crystal, system, theory, remark, ¹¹⁵In nuclear quadrupole coupling constant (C_Q) [MHz], asymmetry ηQ of the quadrupole coupling tensor
low-density a-InGaZnO4 model with ρ = 5.53 g·cm⁻³, "In atom (bonded to 5 O; 2.90 Å from the defect) at interstitial H (charge -1; as a hydroxyl; nearest metals Ga at 2.6 Å, Ga at 2.7 Å, Zn at 2.8 Å, In at 2.9 Å and In at 3.0 Å)", DFT-r2SCAN, "such values missed their lab check, which had only other elements; a learned potential made the glass; metals trap two of the electrons, and in HSE06 such forms are almost never as stable as charge +1; includes a lasting rearrangement of the glass", 193, 0.68